DFT results

compound & symmetry & case & method & result \\
\hline
BiSiS3 & R-3 & (0001) surface plane & r2SCAN+rVV10 & ionization potential 6.1 eV \\
CuTe & Fm-3m & (211) surface & r2SCAN+rVV10 & work function Φ 5.1 eV \\